DFT results

* FeRu3 (space group I4/mmm): GGA-PBEsol total magnetic moment per atom 0.00 Bohr magnetons per atom